First-principles data

1. Heusler TiMnCo2 in Fm-3m: r²SCAN misfit strain for the best simple symmetry-preserving match to GaAs(111) 3.1 %